First-principles data

| Compound | Functional | Magnitude of the CO adsorption energy [kJ/mol] | Magnitude of the CO₂ adsorption energy [kJ/mol] | Mass density (ρ) [g/cc] | Df [Å] |
|---|---|---|---|---|---|
| zinc form of gallium-substituted FER-type silica with 0 Ge | PBE-D4 | 63.7 | 59.3 | 2.04 | 3.3 |